{"formula": "MoReS₄", "sg": "P6̄m2, No. 187", "xc": "LAK", "net magnetic moment μ [μB/atom]": 0.2}